Computed values

With HSE06, we obtain for PbGeSi14C4 [P1, triclinic] (remark: doubtful: it includes the strain energy of another functional's geometry) a ΔE_mix vs. Cm GeSi7C2 and Cm PbSi7C2 of 0.631 meV per atom.